First-principles data

MS-B86bl gives a neutral C interstitial defect in Cr5B2Ge (#140) (32-atom supercell) a near-Fermi-level density of states (DOS, window half-width ≈ 0.4 eV) of 0.897 states/eV per atom.

r2SCAN gives La2Sb (#129) a lattice parameter a of 4.685 Å and a cell length c of 9.157 Å.

r2SCAN gives Cd5Sn3Se8 (R-3m) a lattice parameter a of 8.236 Å and a cell length c of 20.07 Å.

HSE06 gives InGa4P2N2Sb (#8) a calculated band gap of 0.00 eV.

PBEsol predicts that the (001) surface of NbCuTe2 (P21/m) (6.9 Å film) has a near-Fermi-level density of states (DOS, window half-width ≈ 0.2 eV) of 0.277 states/eV per atom.

HSE06 gives a (11-20)-oriented surface of Co2BiO6 (#162) (slab thickness = 4.9 Å) (remark: doubtful) a calculated band gap of 1.04 eV.

rVV10 gives Nb2TiSe6 (#12) a formation energy per atom of -0.88 eV/atom.

r2SCAN gives neutral Ge on the Sn site (next to 3 Ge and 1 Sn) in Sn2Ge5 (#2) (28-atom supercell) an average outward displacement of the defect's nearest neighbors of -0.131 Å and a largest host-atom relaxation distance of 0.150 Å.

r2SCAN gives Ru replacing Fe (site 1 of 2) in Fe4Ir7Ni (#164) (6.25% Ru doping) (remark: doubtful) a near-Fermi-level density of states (DOS, window half-width ≈ 0.4 eV) of 0.898 states/eV per atom, a DOS spin polarization near EF of 0.03 % and a max. atomic spin moment ms of 3.084 μB.

r²SCAN+SOC gives Hf5Zn3 (#123) a near-Fermi-level density of states (DOS, window half-width ≈ 0.4 eV) of 0.563 states/eV per atom.

PBEsol gives ZrCr5MoP4 (#38) a near-Fermi-level density of states (DOS, window half-width ≈ 0.4 eV) of 0.983 states/eV per atom, a DOS spin polarization near EF of 15.88 % and a max. atomic spin moment ms of 0.674 μB.

HSE06 gives Si replacing Sn in antiperovskite Sr3SnO (#221) (1-in-7 replacement) (remark: doubtful: it includes the strain energy of another functional's geometry) a substitution energy of 1.16 eV.

HSE06 predicts that a (100)-oriented film of Rb2CdF2Cl2 (slab thickness of about 9 Å, indexed in the ordered cell, Cd atoms nearest the surface replaced with Cu) has a calculated band gap of 3.04 eV.

MS0 gives Pd3AuSn2Sb6 (#148) a near-Fermi-level density of states (DOS, window half-width ≈ 0.4 eV) of 0.433 states/eV per atom.

LDA predicts that Zr2SSe3 (#31) (remark: doubtful: it includes the strain energy of another functional's geometry) has a formation energy per atom of -1.41 eV/atom.

r2SCAN predicts that a (0 0 1)-oriented surface of NbWMo2C2 (#4) (slab thickness = 12.1 Å) has a near-Fermi-level density of states (DOS, window half-width ≈ 0.2 eV) of 0.613 states/eV per atom.

SevenNet-l3i5 (machine-learned potential) gives Sn substituting for Cu in CuPN2 (I-42d) (1 in 8) a substitution energy of 2.68 eV.

HISS predicts that a (1 1 0)-oriented surface of Al2CS (#122) (slab thickness = 8.9 Å) has a calculated smallest direct gap of 2.189 eV.

PBEsol+DMFT predicts that Ag replacing Pd (site 2 of 4) in Co3Pd2 (#156) (25% Ag doping) has a maximum dynamically screened moment of a d shell in the paramagnetic state of 1.701 μB and a maximum equal-time d-shell moment of 1.918 μB.

HSE06 gives a neutral Ge vacancy in Ti3GeO8 (#115) (48-atom supercell, referenced to the pure elements) (remark: doubtful: it includes the strain energy of another functional's geometry) a defect formation energy of 12.09 eV.

r2SCAN gives neutral W on the Mo site (site 4 of 4) in W2Mo4C5Si (#156) (48-atom supercell) an average outward displacement of the defect's nearest neighbors of -0.005 Å and a largest host-atom relaxation distance of 0.006 Å.

r²SCAN+SOC predicts that Ir13AuRh2 (#51) (middle dopant–dopant configuration) (remark: doubtful: it includes the strain energy of another functional's geometry) has a pair interaction energy E_int (negative values indicate attraction) of -0.027 eV.

PBEsol predicts that neutral Co on the Ti site (site 1 of 3) in Ti5Co6Ni (#12) (24-atom supercell, referenced to the pure elements) has a defect formation energy of 1.12 eV.

rev-vdW-DF2 predicts that 1T-TiSe2 (P-3m1) has a near-Fermi-level density of states (DOS, window half-width ≈ 0.4 eV) of 0.409 states/eV per atom.

PBEsol gives a (1 0 0)-oriented surface of zircon-type HoCrO4 (slab thickness = 10.7 Å) (remark: doubtful) an E_surf of 0.40 J/m^2.

HSE06 gives a (10-10)-oriented film of La3RuIn (slab thickness of about 13 Å, indexed in the ordered cell, La atoms nearest the surface replaced with Lu) a calculated band gap of 0.00 eV.

HSE06 gives Li2B2SeS3 (#5) an effective mass of electrons of 0.40 mₑ.

PBEsol predicts that a (1 1 0)-oriented surface of TaCo5Al4 (#123) (slab thickness = 7.9 Å) has an E_vac − EF of 4.73 eV.

GW (G₀W₀@r²SCAN) predicts that Si replacing Ge in HfGeO4 (#141) (1-in-8 replacement) has a calculated largest eigenvalue gap in the neighborhood of the Fermi level of 6.771 eV and a calculated HOMO-LUMO energy gap ΔEHL of 6.771 eV.

BEEF-vdW predicts that Mg2PbCu2In2 (#12) has a calculated band gap of 0.00 eV.

r2SCAN predicts that a (1 1 0)-oriented surface of Fe2IrAl3 (#123) (slab thickness = 8.2 Å) has a magnetic moment of 0.86 μB/atom.

LDA gives ZrMnZn3Cu (#160) a S-wave velocity of the polycrystalline material of 2.991 km/s and a ΘD (elastic) of 416.7 K.